First-principles data

formula & system & theory & length of the newly formed Ge-Si bond in the product [Å] & length of the newly formed Ge-H bond in the product [Å] \\
\hline
H-terminated Si(001)-(2×1) under −1.5% in-plane strain & reaction Ge2H6(g) + H* → GeH3* + GeH4(g) (exchange with a surface group; the molecule's Ge atom gives one of its own H atoms to the leaving group, and takes the surface's) at a surface Si atom, in-plane supercell area 2.29 nm² & r²SCAN+rVV10 & 2.38 & 1.53 \\